Compound  Symmetry  Functional  Result
MgCr5Se8  F-43m  r2SCAN  largest phonon frequency in the Brillouin zone 301 cm-1; mean phonon frequency 175 cm-1; Debye temperature θ_D from the average phonon frequency 336 K; largest gap in the vibrational density of states (VDOS) 14 cm-1; E_ZPE 32.6 meV/atom; specific heat capacity at constant volume c_V (T = 298 K) 0.356 kJ/(kg K)
Ni(H₂PO₄)₂·2H₂O  No. 14  r²SCAN+U+rVV10  largest phonon frequency in the Brillouin zone 3418 cm-1; maximum ω_LO(Γ) 3418 cm-1; mean phonon frequency 934 cm-1; Debye temperature θ_D from the average phonon frequency 1792 K; largest gap in the vibrational density of states (VDOS) 1078 cm-1; E_ZPE 173.7 meV/atom
BaCu(SeO3)2  C2/c  r2SCAN  largest phonon frequency in the Brillouin zone 842 cm-1; mean phonon frequency 332 cm-1; Debye temperature θ_D from the average phonon frequency 637 K; largest gap in the vibrational density of states (VDOS) 87 cm-1; E_ZPE 61.8 meV/atom; specific heat capacity at constant volume c_V (T = 298 K) 0.427 kJ/(kg K)
LaY₃S₆  No. 11  r2SCAN  largest phonon frequency in the Brillouin zone 359 cm-1; maximum ω_LO(Γ) 359 cm-1; mean phonon frequency 191 cm-1; Debye temperature θ_D from the average phonon frequency 366 K; largest gap in the vibrational density of states (VDOS) 0 cm-1; E_ZPE 35.5 meV/atom